Computed values

crystal  space group  functional  heat of formation [eV per atom]
AsBa2GaSn  P21/m, No. 11  r²SCAN  -0.93
CaCdAs  C2/m  SevenNet-l3i5+D3(BJ) (machine-learned potential)  -0.73